## zincblende ZnSe, nitrogen replacing selenium, charge -1, atom: Se with 4 Zn at 2.44 to 2.55 Å, 3.9 Å from the defect
r2SCAN ΔSCF results
remark: such values missed their lab check, which had only other elements
Se 3d binding energy shift with respect to the pristine bulk: -0.42 eV
initial-state Se 3d binding-energy shift with respect to the pristine crystal: -0.40 eV
final-state relaxation contribution to the Se 3d BE shift from the perfect-lattice value: -0.02 eV